First-principles data

Crystal & Space group & System & Method & Remark & Result \\
\hline
Sr2Pd3ZnAl4 & P-4m2, No. 115 & - & r2SCAN+SOC & - & density of states within about 0.4 eV of the Fermi level 0.515 states/eV per atom \\
Ru6Pt & C2/m, No. 12 & neutral interstitial H atom (H_i), in the ruthenium-rich limit, using a cell of 35 atoms & HSE06 & doubtful: it includes the strain energy of another functional's geometry & defect formation energy 0.0 eV \\